First-principles data

Task: estimate the RPBE result for the (10$\bar{1}$0) facet of MgTi$_{5}$Ga$_{3}$ (P6$_{3}$/mcm).
Answer: adsorption energy of H by RPBE -1.15 eV, adsorption energy of OH by RPBE -2.34 eV and adsorption energy of H less that of OH by RPBE 1.19 eV

Task: estimate the RPBE result for B19 WIr (Pmma).
Answer: adsorption energy of H by RPBE -0.474 eV

Task: estimate the RPBE result for the (013) facet of Hf$_{3}$As$_{2}$ (Pnma).
Answer: adsorption energy of H by RPBE -1.115 eV

Q: What does RPBE give for the (001) facet of BaCaAg$_{2}$ (Pmma)?
A: The adsorption energy of H by RPBE is -0.176 eV, the adsorption energy of CO by RPBE is -0.55 eV and the adsorption energy of H less that of CO by RPBE is 0.37 eV.

Q: What does RPBE give for the (10-11) surface of LaSi2 (P6/mmm)?
A: The adsorption energy of H by RPBE is 0.05 eV.

Q: What does RPBE give for the (001) facet of CeRuAsN (P4/nmm)?
A: The adsorption energy of H by RPBE is 0.81 eV, the adsorption energy of OH by RPBE is -1.52 eV and the adsorption energy of H less that of OH by RPBE is 2.32 eV.

Task: estimate the RPBE result for Ru$_{5}$PtGa$_{6}$ (Immm).
Answer: adsorption energy of H by RPBE -0.35 eV

Q: What does RPBE give for the (001) surface of Tb3Au3Ga8 (Immm) (slab: large)?
A: The adsorption energy of H by RPBE is -0.068 eV.

Task: estimate the RPBE result for the (130) facet of Mn$_{3}$SiC (Cmcm).
Answer: adsorption energy of H by RPBE -0.53 eV, adsorption energy of N by RPBE -0.16 eV and adsorption energy of H less that of N by RPBE -0.364 eV

Task: estimate the RPBE result for the (20$\bar{1}$) facet of RbAu$_{2}$Sb$_{2}$ (C2/m) (remark: relaxed again to a volume 11% larger than its try's).
Answer: adsorption energy of H by RPBE 0.35 eV, adsorption energy of S by RPBE -0.38 eV and adsorption energy of H less that of S by RPBE 0.73 eV

Q: What does RPBE give for the (101) facet of BaSrSb$_{3}$ (Pnna)?
A: The adsorption energy of H by RPBE is 0.28 eV, the adsorption energy of NH2 by RPBE is -0.29 eV and the adsorption energy of H less that of NH2 by RPBE is 0.58 eV.

Q: What does RPBE give for the (001) facet of LaVO$_{4}$ (lanthanum vanadate) (I4$_{1}$/a)?
A: The adsorption energy of H by RPBE is 0.61 eV.